Nb8Ni3Pt (C2/m) / r2SCAN meta-GGA / density of states within about 0.4 eV of the Fermi energy 0.808 states/eV per atom / GH 67.24 GPa / Young's modulus (Voigt–Reuss–Hill average) 181.2 GPa / νH 0.347 / speed of sound (longitudinal, polycrystalline) 5.424 km/s / speed of sound (shear waves, polycrystal) 2.625 km/s
Ir13Fe3 (Amm2) / DFT-LDA / density of states within about 0.4 eV of the Fermi energy 1.127 states/eV per atom / spin polarisation in the vicinity of the Fermi level -0.12 % / maximum local spin moment 2.017 μB
hexagonal NiMg2, sheared by +1.5% between the [11-20] and [1-100] axes / r2SCAN meta-GGA / density of states within about 0.4 eV of the Fermi energy 0.475 states/eV per atom / E_strained − E_unstrained 0.468 meV/atom / shearing stress 0.612 GPa
Al5GaCo6 (Cmmm), (001) biaxial strain, ε = -0.5% / GGA-PBEsol / density of states within about 0.4 eV of the Fermi energy 0.511 states/eV per atom / E_strained − E_unstrained 0.549 meV/atom / mean in-plane stress σ∥ (positive = tensile) -1.508 GPa